DFT-LDA gives monolayer GaInSSe2 in the α-In2Se3 structure (bottom to top: Se-Ga-S-In-Se) (polar start, lower cation fourfold and upper cation sixfold coordinated, relaxed) (remark: not checked against measurements) a valence band maximum relative to the vacuum above of -6.255 eV and a conduction band minimum relative to the vacuum above of -5.827 eV.
HSE06 on r²SCAN geometries gives an In atom (neighbours O at 2.09, 2.13, 2.22, 2.26 and 2.33 Å; H at 1.92 Å; nearest metal Zn at 2.92 Å; 1.92 Å from the defect) at interstitial H (charge -1; as H on metal; nearest metals In at 1.9 Å, In at 2.0 Å, In at 3.0 Å, Zn at 3.5 Å and Zn at 3.6 Å) in amorphous In-Ga-Zn oxide (In:Ga:Zn = 2:1:3) (remark: such values missed their lab check, which had only other elements; a learned potential made the glass; usually not the lowest form at this charge; includes a lasting rearrangement of the glass) a quadrupole coupling C_Q of ¹¹⁵In of 128 MHz and a field-gradient asymmetry η of 0.86.
r2SCAN meta-GGA gives bcc Mo symmetric tilt Σ9 (221)/[1-10] GB with Au solute (solute coverage of one atom per 0.89 nm²) (remark: not checked against measurements) a free-surface segregation energy from a substitutional site in bulk Mo (negative if bound) (solute at its most stable site on either fracture surface) of -2.42 eV.
RPBE on rescaled r²SCAN geometries gives an excess oxygen atom in a-Ir45Ta55 (in one cell, at the highest saddle of the easiest endless path, with nearby atoms Ta 1.96, Ta 2.00, Ta 2.01, Ir 2.19 Å away, without zero-point energy) (remark: not checked against measurements; the glass itself settled at a site, which makes this unsure; a most stable site has a host atom moved to another place, and a lower one may have been missed; for H in metallic glasses such barriers are mostly above the measured ones; a learned potential made the glass) an activation energy of diffusion of 2.44 eV.
r2SCAN meta-GGA gives a Zn atom (bonded to 4 O; 3.72 Å from the defect) at an O vacancy holding one H (charge -1; as H on metal; the missing O was bonded to 2 In and 1 Zn; nearest metals Zn at 1.9 Å, In at 2.1 Å, In at 2.2 Å, Zn at 2.6 Å and Zn at 2.9 Å) in amorphous InZnO_x (In/Zn = 1/3) (remark: such values missed their lab check; a learned potential made the glass; it may ionize in a larger cell; metals trap two of the electrons, and in HSE06 such forms are almost never as stable as charge +1) a quadrupole coupling C_Q of ⁶⁷Zn of 18.8 MHz and a field-gradient asymmetry η of 0.89.
HSE06 hybrid DFT gives Cd on Ga's site next to Fe on Ga's site in wurtzite GaN (P63mc) (charge -1, spin 5/2, about Cs symmetry, nucleus: Ga with 4 N at 1.94 to 1.95 Å, 3.19 Å from the atom with the most spin, mean of 2 alike) (remark: the isotropic part lacks core polarization) an isotropic ⁶⁹Ga hyperfine coupling a of 5.69 MHz and an axial ⁶⁹Ga hyperfine coupling b (A∥ = a + 2b) of 0.89 MHz.
LAK on r²SCAN geometries predicts that an H atom (neighbours Zn at 1.67 Å (which has 3 O), Zn at 1.69 Å (3 O); nearest O at 2.79 and 2.87 Å) at an O vacancy holding one H (charge 0; as H on metal; the missing O was bonded to 1 Ga and 2 Zn; nearest metals Ga at 1.8 Å, Zn at 1.9 Å, Zn at 1.9 Å, Zn at 3.2 Å and Zn at 3.3 Å) in amorphous GaZnO_x (Ga/Zn = 1/5) (remark: a learned potential made the glass; it may ionize in a larger cell; this form is never the stable one in HSE06) has a net s spin on the atom (in its PAW sphere) of 0.035 electrons.
r2SCAN meta-GGA gives an In atom (bonded to 6 O; 2.56 Å from the defect) at interstitial H (charge +1; as a hydroxyl; nearest metals Ga at 2.2 Å, Ga at 2.5 Å, In at 2.6 Å, Ga at 2.8 Å and Ga at 3.0 Å) in amorphous InGaO_x (In/Ga = 1/5) (remark: not checked against measurements; a learned potential made the glass; without the cell's charged background, about 0.2 eV higher per unit of positive charge; with the core hole its sign may differ) an initial-state In 1s binding-energy shift (relative to its element's mean in the defect-free film) of -0.21 eV and an initial-state In 1s binding-energy shift (relative to the same atom without the defect) of 0.16 eV.
harmonic transition-state theory on optB88-vdW//rev-vdW-DF2 gives the surface reaction NH_ads + O_ads → OH_ads + N_ads on Pt(111) (remark: the same calculation in rev-vdW-DF2 missed its lab check on barriers) a log10 of the forward rate constant in s⁻¹ (200 °C, per site at unit coverages) of -2.3, a log10 of the forward rate constant in s⁻¹ (300 °C, per site at unit coverages) of 0.4, a log10 of the forward rate constant in s⁻¹ (400 °C, per site at unit coverages) of 2.3 and a log10 of the backward rate constant in s⁻¹ (300 °C, per site at unit coverages) of 3.1.
rev-vdW-DF2 gives an ordered monolayer of the thiol C7H8S (R-SH → RS* + ½ H2, R = benzyl) on (100) face of bare copper (5.26 molecules per square nanometre, with 2 in the computational cell) (remark: not checked against measurements) a work function of the uncoated surface of 4.81 eV.
r²SCAN+rVV10 predicts that HNMe2 adsorbed on α-quartz SiO2(0001) with 9.7 F per nm² (coverage 0.70 × 10¹⁴ cm⁻², molecular state) has a shortest bond from adsorbate N to surface Si of 2.02 Å, a shortest hydrogen bond (N-H···F, from the adsorbate's H to the acceptor) of 2.09 Å, a largest change in C-N bond length on adsorption of 0.029 Å and a largest change in C-H bond length on adsorption of -0.012 Å.
r2SCAN meta-GGA predicts that Os_P in molybdenum phosphide (MoP) (P-6m2, hexagonal) (remark: not checked against measurements) has a solution energy (against bulk Os and bulk P) of 5.04 eV.
HSE06 on r²SCAN geometries gives a Zn atom (bonded to 4 O; 3.88 Å from the defect) at an O vacancy with one H 4.0 Å away (charge -1; as H on metal; the missing O was bonded to 1 Ga and 2 Zn; the metals nearest to the vacant site are Zn at 1.4 Å, Zn at 1.7 Å, Ga at 2.1 Å, Ga at 3.1 Å and Zn at 3.2 Å) in amorphous GaZnO_x (Ga/Zn = 1/2) (remark: such values missed their lab check; a learned potential made the glass; metals trap two of the electrons, and in HSE06 such forms are almost never as stable as charge +1) a quadrupole coupling C_Q of ⁶⁷Zn of -18.6 MHz.
TASK predicts that the H-decorated V_N near the interface between SiO2 and the polar GaN surfaces (interface 1 (SiO2 on Ga-polar GaN(0001)), 1.3 Å into the GaN) (remark: one site in one model; shallow levels aren't counted; the passivant doesn't stay bonded at the defect; includes a wider rearrangement of the stack; its depth differs with its charge) has a stable charge with the Fermi level at the VBM of GaN of 4 e and a stable charge with the Fermi level at the CBM of GaN of 0.00 e.
r2SCAN meta-GGA predicts that Au_Ti in antiferrodistortive STO (net spin moment: 1 μB for charge -2, 0 μB for charge -3) (remark: one charge is never the lowest (negative U); a lower electronic state was found; depends on the cell's size; may include a distortion of the host itself; such energies were too low in their lab check) has a vertical photoionization energy (electron release from charge -3) of 1.96 eV and a vertical emission energy if radiative (hole capture at charge -3) of 0.35 eV.
r2SCAN meta-GGA predicts that an O atom (bonded to 3 Ga; 3.70 Å from the defect) at an O vacancy (charge 0; the missing O was bonded to 3 Ga; nearest metals Ga at 1.4 Å, Ga at 1.8 Å, Ga at 2.2 Å, Ga at 2.8 Å and Ga at 3.0 Å) in non-crystalline Ga2O3 (remark: such values missed their lab check; a learned potential made the glass; the sign means little, as η is near 1) has a quadrupole coupling C_Q of ¹⁷O of -4.47 MHz and a field-gradient asymmetry η of 0.93.
RPBE//rev-vdW-DF2 gives Al(dmap)Cl adsorbed on Al-terminated NiAl(100) (dmap: 1-dimethylamino-2-propoxide) (remark: the same calculation in rev-vdW-DF2 missed its lab check) a formation energy (against Al(s), CH4(g), H2O(g), NH3(g), HCl(g) and H2(g)) of 2.51 eV.
r2SCAN meta-GGA predicts that a Ga atom (with a share of the trapped electrons; neighbours O at 1.87, 1.93 and 1.93 Å; nearest metal Zn at 2.58 Å; 1.62 Å from the defect) at an O vacancy (charge 0; the missing O was bonded to 1 Ga and 2 Zn; nearest metals Zn at 1.6 Å, Ga at 1.6 Å, Zn at 2.1 Å, Zn at 3.3 Å and Ga at 3.3 Å) in amorphous In-Ga-Zn oxide (In:Ga:Zn = 1:1:2) (remark: not checked against measurements; a learned potential made the glass; includes a lasting rearrangement of the glass; with the core hole its sign may differ) has an initial-state Ga 1s binding-energy shift (relative to its element's mean in the defect-free film) of 0.12 eV and an initial-state Ga 1s binding-energy shift (relative to the same atom without the defect) of 0.23 eV.
RPBE gives Pt at the coincidence interface of Cu(111) with Si-terminated 3C-SiC(111) (one solute atom per 0.72 nm², matched at 13:9 surface cells, rotated by 13.9°, SiC strained by -1.4% and -1.4%) (remark: the same calculation in r2SCAN missed its lab check; an idealized interface, with no sites tried inside the SiC; the conductor would break within itself first) a Rice-Wang change in the work of separation per solute atom (negative if embrittling) (solute on the Cu fracture surface) of 0.40 eV.
r2SCAN meta-GGA predicts that an O atom (bonded to 2 Ga and 1 Zn; 2.93 Å from the defect) (the higher in shift of 2 such) at an O vacancy with one H 2.4 Å away (charge -1; as H on metal; the missing O was bonded to 3 Ga; the metals nearest to the vacant site are Ga at 1.5 Å, Ga at 1.7 Å, Ga at 2.1 Å, Ga at 3.1 Å and Zn at 3.4 Å) in amorphous Ga-Zn oxide (Ga:Zn = 5:1) (remark: not checked against measurements; a learned potential made the glass; metals trap two of the electrons; without the cell's charged background, about 0.2 eV higher per unit of positive charge; with the core hole its sign may differ) has an initial-state O 1s binding-energy shift (relative to its element's mean in the defect-free film) of -0.16 eV and an initial-state O 1s binding-energy shift (relative to the same atom without the defect) of -0.07 eV.
HISS predicts that the (H_i + Mg_Hf) complex in ordered Hf0.5Zr0.5O2 (Pc, monoclinic) (overall spin moment 1 μB when the defect charge is 0, 0 μB when it is -1, metastable arrangement when it is -1) (remark: one charge is never the lowest (negative U); such values missed their lab check) has a vertical emission energy if radiative (electron capture at charge 0) of 3.36 eV and a vertical photoionization energy (electron release from charge -1) of 6.47 eV.
r²SCAN on HSE06 geometries predicts that Sc_La in hexagonal lanthana (P-3m1, trigonal) (charge +1, spin 1/2, about Cs symmetry, nucleus: La with 7 O at 2.33 to 2.71 Å, 5.25 Å from the atom with the most spin, mean of 2 alike) has a net spin on the atom (in its Voronoi cell) of 0.000 electrons.
DFT (PBEsol) predicts that the pure Ir (fcc) Σ9 (221)[1-10] symmetric tilt boundary (tension ⊥ GB, T = 0 K, fixed lateral cell, 76-site bicrystal, min. width 5.4 Å, GB–GB distance 13 Å, E_cut 450 eV, ε vs. clean bicrystal length, tension > 0) has a normal stress (at 0% strain) of 0.3 GPa, a normal stress (at 3% strain) of 16.2 GPa, a normal stress (at 6% strain) of 28.1 GPa, a normal stress (at 9% strain) of 35.1 GPa and a normal stress (at 9.75% strain) of 35.8 GPa.
LAK with a full core hole on r²SCAN geometries gives an O atom (neighbours Ga at 1.82 Å (which has 4 O), Zn at 1.99 Å (4 O), In at 2.09 Å (5 O); 2.85 Å from the defect) at an O vacancy (charge +2; the missing O was bonded to 2 In and 1 Ga; nearest metals In at 2.2 Å, Ga at 2.9 Å, Zn at 3.2 Å, In at 3.4 Å and Ga at 3.8 Å) in amorphous In-Ga-Zn-O (In:Ga:Zn = 2:1:1) (spectral broadening 1 eV, measured ZnO peak used as the energy calibration standard) (remark: such values missed their lab check; a learned potential made the glass) an onset of the O K-edge absorption (where the cross-section reaches 0.25 Mb) of 531.33 eV, a centroid of the O K-edge absorption (over 528 to 548 eV) of 538.43 eV, a peak energy of the O K-edge absorption (1st of 3 peaks) of 535.8 eV, a peak energy of the O K-edge absorption (2nd of 3 peaks) of 538.0 eV and a peak energy of the O K-edge absorption (3rd of 3 peaks) of 542.0 eV.